Q: What does DD-r2SCANH give for ordered SrHf0.75Zr0.25O3 [P-1]?
A: The calculated widest gap near the Fermi level is 6.742 eV and the calculated gap between filled and empty levels is 6.742 eV.

Q: What does optB86b-vdW give for an atomically thin sheet of Bi3S4 [R-3m] (2 layers)?
A: The density of states within about 0.2 eV of the Fermi level is 0.319 states/eV per atom.

Task: estimate the DFT (PBEsol) result for Mn substituting for Co (6-fold site) in Al5Co2 [P63/mmc] (1 in 8).
Answer: density of states within about 0.4 eV of the Fermi level 0.402 states/eV per atom, spin polarisation near the Fermi level -7.19 %, net spin moment of the cell 1.124 μB and largest spin moment on one atom 0.768 μB

Q: What does rVV10 give for Si4SOSe6 [Cm] (remark: doubtful: the cell and its end members may not have kept one structure)?
A: The energy of mixing from Si2SSe3 and Si2OSe3 in the C2/m structure is -2.310 meV/atom.